Calculated properties

crystal	space group	functional	result
cesium silver mercury fluoride (CsAg2Hg2F7)	#139	r²SCAN	principal component of the electric field gradient at the mercury site -6.04 ×10²¹ V/m²; ηQ(Hg) 0.00; magnitude of the Hg quadrupole coupling constant 56.5 MHz; position of the highest-frequency peak in the mercury NQR spectrum 28.3 MHz
yttrium gold telluride (Y6AuTe5)	#12	r²SCAN+rVV10	principal component of the electric field gradient at the gold site 4.77 ×10²¹ V/m²; ηQ(Au) 0.67; magnitude of the Au quadrupole coupling constant 63.1 MHz; position of the highest-frequency peak in the gold NQR spectrum 33.8 MHz
Ba-Ni-Pt compound Ba2NiPt	#160	r²SCAN+rVV10	principal component of the electric field gradient at the platinum site 17.2 ×10²¹ V/m²; ηQ(Pt) 0.00
B2CPt2Sr	#139	r²SCAN	principal component of the electric field gradient at the platinum site 31.6 ×10²¹ V/m²; ηQ(Pt) 0.00
La-Co-Au compound La8CoAu2	#12	r²SCAN	principal component of the electric field gradient at the gold site 20.6 ×10²¹ V/m²; ηQ(Au) 0.53
Hf6AuAs2	P-62m	r²SCAN	principal component of the electric field gradient at the gold site 10.2 ×10²¹ V/m²; ηQ(Au) 0.00; magnitude of the Au quadrupole coupling constant 134 MHz; position of the highest-frequency peak in the gold NQR spectrum 67.2 MHz
Sr2AuIn3	Fmmm	r²SCAN	principal component of the electric field gradient at the gold site 34.0 ×10²¹ V/m²; ηQ(Au) 0.04; magnitude of the Au quadrupole coupling constant 450 MHz; position of the highest-frequency peak in the gold NQR spectrum 225 MHz
Cu2AgAu2Al2	C2/m	r²SCAN	principal component of the electric field gradient at the gold site -6.62 ×10²¹ V/m²; ηQ(Au) 0.93; magnitude of the Au quadrupole coupling constant 87.6 MHz; position of the highest-frequency peak in the gold NQR spectrum 49.6 MHz